Task: estimate the PET-OMat-S (machine-learned potential) result for the (001) face of cobalt phosphoselenide [Pbca, no. 61] (16.6 Å thick).
Answer: surface energy 0.56 J/m2

Task: estimate the DFT-LDA result for the (010) face of Tl3ClBr2 [Immm, no. 71] (13.0 Å thick) (remark: doubtful: it includes the strain energy of another functional's geometry).
Answer: surface energy 0.17 J/m2

Q: What does HISS give for the (110) face of HfTaW2Si2 [Fmm2, no. 42] (8.7 Å thick)?
A: The calculated band gap is 0.00 eV.

Task: estimate the optPBE-vdW result for SrCa3Zn2 [P4mm, no. 99].
Answer: mean density of states in a window of roughly ±0.2 eV centred on EF 0.820 states/eV per atom

Task: estimate the GGA-PBEsol result for a neutral tin-site vacancy (V_Sn) in Ca3PtGa3Sn2 [P31m, no. 157] (pure-element reservoirs, 27-atom supercell).
Answer: formation enthalpy 1.01 eV

Q: What does TM give for a neutral indium-site vacancy (V_In) (site 2 of 2) in In2Al2BAs5 [R3m, no. 160] (pure-element reservoirs, 40-atom supercell) (remark: doubtful: it includes the strain energy of another functional's geometry)?
A: The formation enthalpy is 2.07 eV.

Task: estimate the MS-PBEl result for the (001) surface of Ti2VGe6 [C222] (20.0 Å film) (remark: doubtful: it includes the strain energy of another functional's geometry).
Answer: surface energy 1.61 J/m2

Q: What does BLYP+U give for the (001) face of Ti2AlO5 [Cmcm, no. 63] (9.7 Å thick) (remark: doubtful: the gap is so narrow that the bands may be crossed or inverted)?
A: The calculated smallest valence-to-conduction band gap at the same k-point is 0.223 eV.

Task: estimate the GGA-PBEsol result for Ti4Mn4Co4Sn3Ge [P-43m, no. 215].
Answer: transverse wave speed cT in a polycrystalline solid 3.530 km s⁻¹ and elastic Debye temperature θD 497.1 K

Q: What does r2SCAN+rVV10 give for the (100) surface of Cs2OsO2Cl4 [I4/mmm] (7.2 Å film)?
A: The surface energy is 0.18 J/m2.

Task: estimate the HLE17 result for the (11-20) surface of Mg2PbS3 [P-3m1] (5.7 Å film).
Answer: ionization energy 5.50 eV

Q: What does HISS give for LaCoGeN [P4/nmm]?
A: The calculated band gap is 0.00 eV.

Q: What does r2SCAN+D3(BJ) give for fluorine at the oxygen position (F_O) (site 2 of 2) in Mg5VO6 [C2/m, no. 12] (site fraction 1/18) (remark: doubtful: it includes the strain energy of another functional's geometry)?
A: The substitution energy is 2.82 eV.

Q: What does r2SCAN+D3(BJ)+SOC give for Rh2PdZn3 [P4/mmm, no. 123]?
A: The calculated band gap is 0.00 eV.

Q: What does HSE give for the (010) face of MnFeGe [Pmmn, no. 59] (9.4 Å thick)?
A: The calculated band gap is 0.00 eV.

Q: What does HSE give for Mg6S5Se [C2/m, no. 12]?
A: The unit-cell edge length a is 6.419 Å, the unit cell dimension b is 11.12 Å and the unit-cell edge length c is 6.417 Å.